MACE-MPA-0 (machine-learned potential) run on Hf4Mo (C2/m) finished: volume = 20.7 Å³/atom
PBEsol run on MnCuCo4Sn2 (No. 123), 2/2 superlattice finished: magnetic moment = 0.67 μB/atom